[r2SCAN meta-GGA] epsilon-Au3In(011) surface (remark: perhaps lowered by a distortion): surface energy = 0.65 J/m2